compound & symmetry & method & K$_0$ [GPa] \\
\hline
CsLi$_2$Tl$_2$ScF$_8$ & #164 & r²SCAN & 42 \\